DFT results

VSi2 (space group P6222), Si-rich by 0.2 at.% by PBEsol + transition-state theory with r2SCAN vibrations (remark: the same calculation in r2SCAN missed its lab check on diffusion in compounds; leaves out a mechanism that could be faster; a lower path may exist) => Arrhenius activation energy at 300 °C of the net-transport (not tracer) diffusivity of V (in the basal plane) 4.55 eV, log10 of the net-transport (not tracer) diffusivity of V in cm²/s at 100 °C (in the basal plane) -65.2, log10 of the net-transport (not tracer) diffusivity of V in cm²/s at 300 °C (in the basal plane) -43.7, log10 of the net-transport (not tracer) diffusivity of V in cm²/s at 400 °C (in the basal plane) -37.7